Calculated properties

Task: estimate the r²SCAN result for orthorhombic Ho₃Ir₂Ge₃ [Cmcm, no. 63].
Answer: absorption cross section per unit volume of a small sphere in water from 400 to 700 nm 14 μm²/μm³ and absorption cross section per unit volume of a small sphere in water from 700 to 1350 nm 6.5 μm²/μm³

Q: What does r2SCAN+rVV10 give for orthorhombic PtVSe₅ [Cmcm, no. 63]?
A: The absorption cross section per unit volume of a small sphere in water from 400 to 700 nm is 11 μm²/μm³ and the absorption cross section per unit volume of a small sphere in water from 700 to 1350 nm is 5.3 μm²/μm³.

Task: estimate the r²SCAN result for V3Ir7 [C2/m].
Answer: absorption cross section per unit volume of a small sphere in water from 400 to 700 nm 6.4 μm²/μm³ and absorption cross section per unit volume of a small sphere in water from 700 to 1350 nm 2.4 μm²/μm³

Task: estimate the r²SCAN result for rhombohedral Pd₃PtIn₄ [R3, no. 146].
Answer: absorption cross section per unit volume of a small sphere in water from 400 to 700 nm 17 μm²/μm³ and absorption cross section per unit volume of a small sphere in water from 700 to 1350 nm 4.9 μm²/μm³

Q: What does r²SCAN give for tetragonal La₂Pd₄InAl₃ [P-4m2, no. 115]?
A: The absorption cross section per unit volume of a small sphere in water from 400 to 700 nm is 31 μm²/μm³ and the absorption cross section per unit volume of a small sphere in water from 700 to 1350 nm is 4.8 μm²/μm³.

Task: estimate the r²SCAN result for TiVAl6 [P4/mmm].
Answer: absorption cross section per unit volume of a small sphere in water from 400 to 700 nm 13 μm²/μm³ and absorption cross section per unit volume of a small sphere in water from 700 to 1350 nm 6.0 μm²/μm³

Q: What does r²SCAN give for ScZrV2Sb2 [I4mm]?
A: The absorption cross section per unit volume of a small sphere in water from 400 to 700 nm is 16 μm²/μm³ and the absorption cross section per unit volume of a small sphere in water from 700 to 1350 nm is 5.1 μm²/μm³.

Q: What does r²SCAN give for Rb2CdNpO6 [Fm-3m]?
A: The absorption cross section per unit volume of a small sphere in water from 400 to 700 nm is 7.9 μm²/μm³ and the absorption cross section per unit volume of a small sphere in water from 700 to 1350 nm is 7.4 μm²/μm³.

Q: What does r²SCAN give for tetragonal Ba₂LaMg [P4mm, no. 99]?
A: The absorption cross section per unit volume of a small sphere in water from 400 to 700 nm is 35 μm²/μm³ and the absorption cross section per unit volume of a small sphere in water from 700 to 1350 nm is 6.6 μm²/μm³.

Task: estimate the r²SCAN result for rhombohedral AgAuZn₆ [R-3, no. 148].
Answer: absorption cross section per unit volume of a small sphere in water from 400 to 700 nm 9.4 μm²/μm³ and absorption cross section per unit volume of a small sphere in water from 700 to 1350 nm 3.6 μm²/μm³

Q: What does r²SCAN give for Zr6FeSi2 [P-62m]?
A: The absorption cross section per unit volume of a small sphere in water from 400 to 700 nm is 15 μm²/μm³ and the absorption cross section per unit volume of a small sphere in water from 700 to 1350 nm is 5.2 μm²/μm³.

Task: estimate the r²SCAN result for tetragonal BaNi₆P₂ [P4/mmm, no. 123].
Answer: absorption cross section per unit volume of a small sphere in water from 400 to 700 nm 24 μm²/μm³ and absorption cross section per unit volume of a small sphere in water from 700 to 1350 nm 5.5 μm²/μm³

Q: What does r²SCAN give for trigonal LiZrSe₂ [P-3m1, no. 164]?
A: The absorption cross section per unit volume of a small sphere in water from 400 to 700 nm is 14 μm²/μm³ and the absorption cross section per unit volume of a small sphere in water from 700 to 1350 nm is 16 μm²/μm³.

Q: What does r2SCAN+rVV10 give for tetragonal Th₅GeSb₄ [I4/m, no. 87]?
A: The absorption cross section per unit volume of a small sphere in water from 400 to 700 nm is 9.7 μm²/μm³ and the absorption cross section per unit volume of a small sphere in water from 700 to 1350 nm is 13 μm²/μm³.

Q: What does r²SCAN give for hexagonal Mg₆CdIn [P-6m2, no. 187]?
A: The absorption cross section per unit volume of a small sphere in water from 400 to 700 nm is 5.8 μm²/μm³ and the absorption cross section per unit volume of a small sphere in water from 700 to 1350 nm is 1.7 μm²/μm³.

Q: What does r²SCAN give for hexagonal Y₃Mg₃IrCuGa [P-6, no. 174]?
A: The absorption cross section per unit volume of a small sphere in water from 400 to 700 nm is 19 μm²/μm³ and the absorption cross section per unit volume of a small sphere in water from 700 to 1350 nm is 5.6 μm²/μm³.